r2SCAN+D4 predicts that the (11-20) facet of ordered Ba0.5Sr0.5Te [R3m] (9.4 Å film) has an ionisation energy of 4.40 eV. PBEsol gives the (010) facet of Ag4SiSe4 [Cm] (8.8 Å film) an ionisation energy of 5.36 eV. PBEsol gives the (010) facet of ordered GaP0.2As0.4Sb0.4 [Cm] (4.1 Å film) an ionisation energy of 5.13 eV. HSE06 predicts that the (100) surface of In2Al3Sb5 [I-4m2] (8.9 Å film) has an ionisation energy of 5.09 eV. r2SCAN+D3(BJ) gives the (10-11) surface of BaAl2Ti2O8 [P-3] (8.2 Å film) an ionisation energy of 6.78 eV. PBEsol predicts that the (100) facet of CuLi4NBr2 [Immm] (3.6 Å film) has an ionisation energy of 4.48 eV. rev-vdW-DF2 predicts that a sheet of PtSSe [P-3m1] (4 layers) has an ionisation energy of 5.65 eV. PBEsol gives Ti substituting for Hf (next to 2 S and 4 Se) in a sheet of Hf2Zr3S7Se3 (1 in 4) (remark: doubtful: it relaxed to a cell whose proportions differ from the given one's by over 8%) an ionisation energy of 5.84 eV. rVV10 predicts that a 2D form of ordered In0.875Ga0.125Se [Cm] (1 layer) has an ionisation energy of 6.03 eV. r²SCAN predicts that the (11-20) facet of GdKS2 [R-3m] (4.0 Å film) has an ionisation energy of 5.28 eV. r²SCAN gives the (11-20) facet of CrZnLa2O6 [R-3] (8.3 Å film) an ionisation energy of 4.97 eV. PBEsol predicts that a (010) thin film of ZnBeS2 (about 12 Å thick ({10-10} on the underlying hexagonal axes)) has an ionisation energy of 6.01 eV. LDA+U gives the (001) facet of PuK2Cl6 [C2/m] (12.0 Å film) (remark: doubtful: the cells may differ in a second way, such as a distortion that only some of them made, so their differences needn't come from the stated change) an ionisation energy of 7.32 eV. TASK gives a 2D form of CdSbO2F [P21/m] (1 layer) an ionisation energy of 6.17 eV. MS1 predicts that the (100) facet of BiSb3Se6 [P21/m] (11.4 Å film) has an ionisation energy of 5.20 eV. r2SCAN+D3(BJ) predicts that the (010) facet of ordered Cs0.75Na0.25Te [Immm] (6.5 Å film) has an ionisation energy of 3.04 eV. revTPSS gives the (010) facet of GaAl2PAs2 [Imm2] (11.9 Å film) an ionisation energy of 5.32 eV. HISS gives the (11-20) facet of ordered Hg0.5Zn0.5S0.75Te0.25 [P3m1] (6.1 Å film) an ionisation energy of 6.20 eV. r2SCAN+D3(BJ) gives a 2D form of tin arsenide [R3m] (1 layer) an ionisation energy of 5.61 eV. LDA predicts that the (001) facet of Mg2BN2Br [C2/c] (12.2 Å film) has an ionisation energy of 6.19 eV. r2SCAN+SOC predicts that the (100) facet of CdC4N2H4Cl2 [C2/m] (5.8 Å film) has an ionisation energy of 6.60 eV. LDA gives the (110) facet of Ta2Ba2O7 [C2/m] (6.2 Å film) an ionisation energy of 6.27 eV. HSE06 gives a (100) thin film of Ca4GeS5 (about 9 Å thick (on the ordered crystal's own axes), with Zn for the outermost Ca) an ionisation energy of 5.86 eV. HSE06 predicts that the (110) facet of gallium vanadate [Cmcm] (4.6 Å film) has an ionisation energy of 9.50 eV. TASK predicts that the (100) surface of InAl4P2As3 [Imm2] (6.0 Å film) has an ionisation energy of 5.31 eV. HSE06 predicts that the (100) facet of Pb2MgSSe2 [Imm2] (10.2 Å film) has an ionisation energy of 4.35 eV. MS-PBEl predicts that the (010) surface of Y2ScN3 [Immm] (9.5 Å film) has an ionisation energy of 3.08 eV. LDA gives the (100) facet of SnCdK2S4 [C2] (14.2 Å film) an ionisation energy of 5.67 eV. sX-LDA predicts that a (001) thin film of AgRbS3 (about 10 Å thick (on the ordered crystal's own axes), with Te for the outermost S) has an ionisation energy of 5.39 eV. PBEsol+D3(BJ) gives a 2D form of BiSb2GaTe6 [Cm] (1 layer) an ionisation energy of 4.88 eV. EV93 gives the (010) facet of Cd2Cs2OSe2 [C2/m] (10.8 Å film) an ionisation energy of 4.07 eV. r²SCAN gives the (110) facet of HfZnN2 [I-42d] (6.6 Å film) an ionisation energy of 3.97 eV.